First-principles data

tetragonal FePd8 (space group I4/mmm, #139), (100)-oriented surface, 8.2 Å film; DFT (r2SCAN); surface energy γ: 1.86 J/m²
tetragonal GeSiO4 (space group P-421m, #113), (001)-oriented surface, 5.6 Å film; DFT (LDA) (remark: doubtful: it includes the strain energy of another functional's geometry); surface energy γ: 1.60 J/m²